Simulation summary

According to PET-MAD-S 1.6 (machine-learned potential), GaAlInSb3 (space group Cm) has a volume of 31.1 Å³/atom.

At the PBEsol level, AlGaO3 (space group Cm) (-1.5% uniaxial strain along [001]) shows a longest distance from Ga to its first shell of neighbours of 2.043 Å and a mean transverse strain of 0.500 %.

At the PET-OMat-S (machine-learned potential) level, VZrN2 (space group P4/mmm) (remark: without LO-TO splitting) shows a top optical phonon of 545 cm-1.

According to PBEsol, Zn3CdS2Se2 (space group R3m) has an elastic constant C13 of 42.59 GPa, an elastic constant C33 of 121.3 GPa, an elastic constant C44 of 22.08 GPa, a Poisson's ratio (Hill average) of 0.327, a longitudinal speed of sound in a polycrystal of 4.504 km/s and a transverse speed of sound in a polycrystal of 2.283 km/s.

According to PBEsol, Al2Ga2N3As (space group Pm) has a volume of 13.4 Å³/atom.

According to LDA, CaReH9 (space group P63/mmc) has a mean electron mass of 1.52 m_e.

At the PBEsol level, Co2InSb (space group P21) (-1.5% uniaxial strain along [001]) shows a volume of 15.0 Å³/atom.

According to LDA (VWN), Ge2Au2Te5 (space group P-3m1) has a calculated band gap of 0.00 eV.

At the optB88-vdW level, SnZnSb2 (space group I-42d) (at 1 GPa) shows a volume of 32.0 Å³/atom.

At the PBE level, Hf5CN4 (space group I4/mmm) (-1.5% uniaxial strain along [110]) shows a volume of 11.7 Å³/atom.

At the PBE level, InGa2N3 (space group Cm) shows a mean electron mass of 0.07 m_e.

At the SevenNet-l3i5 (machine-learned potential) level, Ni11PdFe2Mn2 (space group Amm2) shows a bulk modulus of 166 GPa.